Computed values

1. gaseous MoBr3, name: molybdenum tribromide: binary-encounter-Bethe (BEB) theory on G0W0 levels//ωB97X-D3(BJ) (remark: not checked against measurements) Maxwellian electron-impact ionization rate coefficient at Te = 2 eV 6.5e-16 m³/s, Maxwellian electron-impact ionization rate coefficient at Te = 3 eV 5.2e-15 m³/s, Maxwellian electron-impact ionization rate coefficient at Te = 5 eV 3.1e-14 m³/s, Maxwellian electron-impact ionization rate coefficient at Te = 10 eV 1.5e-13 m³/s
2. gaseous FeBr2, name: iron dibromide: binary-encounter-Bethe (BEB) theory on G0W0 levels//ωB97X-D3(BJ) (remark: not checked against measurements) Maxwellian electron-impact ionization rate coefficient at Te = 2 eV 3.6e-16 m³/s, Maxwellian electron-impact ionization rate coefficient at Te = 3 eV 3.1e-15 m³/s, Maxwellian electron-impact ionization rate coefficient at Te = 5 eV 1.9e-14 m³/s, Maxwellian electron-impact ionization rate coefficient at Te = 10 eV 9.3e-14 m³/s
3. gaseous Ru(C6H6)(C4H6), name: (benzene)(butadiene)ruthenium: binary-encounter-Bethe (BEB) theory on G0W0 levels//ωB97X-D3(BJ) (remark: not checked against measurements) Maxwellian electron-impact ionization rate coefficient at Te = 2 eV 2.5e-15 m³/s, Maxwellian electron-impact ionization rate coefficient at Te = 3 eV 1.3e-14 m³/s, Maxwellian electron-impact ionization rate coefficient at Te = 5 eV 6.4e-14 m³/s, Maxwellian electron-impact ionization rate coefficient at Te = 10 eV 2.7e-13 m³/s
4. gaseous Mo(C6H6)(CO)3, name: (benzene)tricarbonylmolybdenum: binary-encounter-Bethe (BEB) theory on G0W0 levels//ωB97X-D3(BJ) (remark: not checked against measurements) Maxwellian electron-impact ionization rate coefficient at Te = 2 eV 1.9e-15 m³/s, Maxwellian electron-impact ionization rate coefficient at Te = 3 eV 1e-14 m³/s, Maxwellian electron-impact ionization rate coefficient at Te = 5 eV 4.9e-14 m³/s, Maxwellian electron-impact ionization rate coefficient at Te = 10 eV 2.2e-13 m³/s
5. gaseous B(NH2)2, name: diamidoboron: binary-encounter-Bethe (BEB) theory on G0W0 levels//ωB97X-D3(BJ) (remark: not checked against measurements) Maxwellian electron-impact ionization rate coefficient at Te = 2 eV 4.2e-16 m³/s, Maxwellian electron-impact ionization rate coefficient at Te = 3 eV 2.5e-15 m³/s, Maxwellian electron-impact ionization rate coefficient at Te = 5 eV 1.3e-14 m³/s, Maxwellian electron-impact ionization rate coefficient at Te = 10 eV 5.8e-14 m³/s
6. gaseous Sb(NCO)3, name: tris(isocyanato)antimony: binary-encounter-Bethe (BEB) theory on Hartree-Fock orbitals with an ωB97M-V threshold (remark: not checked against measurements) Maxwellian electron-impact ionization rate coefficient at Te = 2 eV 1.5e-16 m³/s, Maxwellian electron-impact ionization rate coefficient at Te = 3 eV 1.6e-15 m³/s, Maxwellian electron-impact ionization rate coefficient at Te = 5 eV 1.3e-14 m³/s, Maxwellian electron-impact ionization rate coefficient at Te = 10 eV 8e-14 m³/s
7. gaseous Cu(acac)(SMe2), name: (acetylacetonato)(dimethyl sulfide)copper: binary-encounter-Bethe (BEB) theory on G0W0 levels//ωB97X-D3(BJ) (remark: not checked against measurements) Maxwellian electron-impact ionization rate coefficient at Te = 2 eV 1.1e-15 m³/s, Maxwellian electron-impact ionization rate coefficient at Te = 3 eV 7.2e-15 m³/s, Maxwellian electron-impact ionization rate coefficient at Te = 5 eV 4.1e-14 m³/s, Maxwellian electron-impact ionization rate coefficient at Te = 10 eV 2e-13 m³/s
8. gaseous HfF4(SMe2), name: (dimethyl sulfide)tetrafluorohafnium: binary-encounter-Bethe (BEB) theory on G0W0 levels//ωB97X-D3(BJ) (remark: not checked against measurements) Maxwellian electron-impact ionization rate coefficient at Te = 2 eV 1.6e-16 m³/s, Maxwellian electron-impact ionization rate coefficient at Te = 3 eV 1.8e-15 m³/s, Maxwellian electron-impact ionization rate coefficient at Te = 5 eV 1.5e-14 m³/s, Maxwellian electron-impact ionization rate coefficient at Te = 10 eV 9.6e-14 m³/s
9. gaseous SeF5, name: selenium pentafluoride: binary-encounter-Bethe (BEB) theory on G0W0 levels//ωB97X-D3(BJ) (remark: not checked against measurements) Maxwellian electron-impact ionization rate coefficient at Te = 2 eV 2e-17 m³/s, Maxwellian electron-impact ionization rate coefficient at Te = 3 eV 3.3e-16 m³/s, Maxwellian electron-impact ionization rate coefficient at Te = 5 eV 4.1e-15 m³/s, Maxwellian electron-impact ionization rate coefficient at Te = 10 eV 3.4e-14 m³/s
10. gaseous LuI2, name: lutetium diiodide: binary-encounter-Bethe (BEB) theory on G0W0 levels//ωB97X-D3(BJ) (remark: not checked against measurements) Maxwellian electron-impact ionization rate coefficient at Te = 2 eV 1.2e-15 m³/s, Maxwellian electron-impact ionization rate coefficient at Te = 3 eV 7.5e-15 m³/s, Maxwellian electron-impact ionization rate coefficient at Te = 5 eV 3.8e-14 m³/s, Maxwellian electron-impact ionization rate coefficient at Te = 10 eV 1.5e-13 m³/s
11. gaseous Mo(EtCp)H2, name: (ethylcyclopentadienyl)dihydridomolybdenum: binary-encounter-Bethe (BEB) theory on G0W0 levels//ωB97X-D3(BJ) (remark: not checked against measurements) Maxwellian electron-impact ionization rate coefficient at Te = 2 eV 1.2e-15 m³/s, Maxwellian electron-impact ionization rate coefficient at Te = 3 eV 7.8e-15 m³/s, Maxwellian electron-impact ionization rate coefficient at Te = 5 eV 4.2e-14 m³/s, Maxwellian electron-impact ionization rate coefficient at Te = 10 eV 1.9e-13 m³/s
12. gaseous Co(CO)(NO)(OH2), name: aqua(carbonyl)(nitrosyl)cobalt: binary-encounter-Bethe (BEB) theory on G0W0 levels//ωB97X-D3(BJ) (remark: not checked against measurements; spin-contaminated) Maxwellian electron-impact ionization rate coefficient at Te = 2 eV 7e-16 m³/s, Maxwellian electron-impact ionization rate coefficient at Te = 3 eV 3.9e-15 m³/s, Maxwellian electron-impact ionization rate coefficient at Te = 5 eV 1.9e-14 m³/s, Maxwellian electron-impact ionization rate coefficient at Te = 10 eV 8.9e-14 m³/s
13. gaseous Pd(NH2)(acac), name: (acetylacetonato)(amido)palladium: binary-encounter-Bethe (BEB) theory on Hartree-Fock orbitals with an ωB97M-V threshold (remark: not checked against measurements) Maxwellian electron-impact ionization rate coefficient at Te = 2 eV 5.6e-16 m³/s, Maxwellian electron-impact ionization rate coefficient at Te = 3 eV 4e-15 m³/s, Maxwellian electron-impact ionization rate coefficient at Te = 5 eV 2.5e-14 m³/s, Maxwellian electron-impact ionization rate coefficient at Te = 10 eV 1.3e-13 m³/s
14. gaseous Ti(MeCp)Cl3, name: trichloro(methylcyclopentadienyl)titanium: binary-encounter-Bethe (BEB) theory on G0W0 levels//ωB97X-D3(BJ) (remark: not checked against measurements) Maxwellian electron-impact ionization rate coefficient at Te = 2 eV 6.8e-16 m³/s, Maxwellian electron-impact ionization rate coefficient at Te = 3 eV 5.8e-15 m³/s, Maxwellian electron-impact ionization rate coefficient at Te = 5 eV 3.9e-14 m³/s, Maxwellian electron-impact ionization rate coefficient at Te = 10 eV 2e-13 m³/s
15. gaseous AlH2(NMe2), name: (dimethylamido)dihydridoaluminium: binary-encounter-Bethe (BEB) theory on G0W0 levels//ωB97X-D3(BJ) (remark: not checked against measurements) Maxwellian electron-impact ionization rate coefficient at Te = 2 eV 3.8e-16 m³/s, Maxwellian electron-impact ionization rate coefficient at Te = 3 eV 2.9e-15 m³/s, Maxwellian electron-impact ionization rate coefficient at Te = 5 eV 1.8e-14 m³/s, Maxwellian electron-impact ionization rate coefficient at Te = 10 eV 9.2e-14 m³/s
16. gaseous SiHBr3, name: tribromosilane: binary-encounter-Bethe (BEB) theory on G0W0 levels//ωB97X-D3(BJ) (remark: not checked against measurements) Maxwellian electron-impact ionization rate coefficient at Te = 2 eV 4e-16 m³/s, Maxwellian electron-impact ionization rate coefficient at Te = 3 eV 3.7e-15 m³/s, Maxwellian electron-impact ionization rate coefficient at Te = 5 eV 2.5e-14 m³/s, Maxwellian electron-impact ionization rate coefficient at Te = 10 eV 1.2e-13 m³/s